[DFT-r2SCAN] TaNb₂C₃ (P6̄m2, #187), lattice fixed to that of TaNb₂N₃: density of states within about 0.2 eV of the Fermi level = 0.697 states/eV per atom
[rev-vdW-DF2] ordered HfS₀.₅SeTe₀.₅ (P3m1, #156), at 0.5 gigapascals: density of states within about 0.2 eV of the Fermi level = 0.166 states/eV per atom